Within PBEsol ΔSCF on r2SCAN+rVV10 geometries, a surface Co atom (bonded to 9 Co, and to I of the adsorbate; 0.1 Å above the adsorbate-free surface's top heavy atom; one of 3 alike) beside reacted EtI (split into C2H5 (on Co) and I (on Co)) on pristine Co(0001) (surface concentration Γ = 1.19 nm⁻²) (remark: its lab check passed, but had no case like this; other products may be lower; about the mean of a spin-split line) is found to have a Co 2p3/2 chemical shift referenced to the substrate's own Co 2p3/2 line of -0.20 eV.

A surface Co atom (bonded to 7 Si, and to N of the adsorbate; 0.5 Å below the adsorbate-free surface's top heavy atom) beside intact adsorbed NH2 on adsorbate-free CoSi2(111) cut to expose an intact Si-Co-Si sandwich layer (surface concentration Γ = 0.91 nm⁻²) was studied in r2SCAN ΔSCF on r2SCAN+rVV10 geometries (remark: its lab check passed, but had no case like this), where its Co 2p3/2 chemical shift referenced to the substrate's own Co 2p3/2 line equals -0.20 eV, its initial-state Co 2p3/2 chemical shift referenced to the substrate signal equals 0.00 eV and its Co 2p3/2 XPS shift due to final-state effects, measured from the substrate's own peak equals -0.20 eV.